Formula, Symmetry, Case, Functional, "Calculated direct gap Eg,dir [eV]"
Na2SiSeO6, R3, +2.25% biaxial strain in the (11-20) plane, evGW0@r2SCAN, 6.281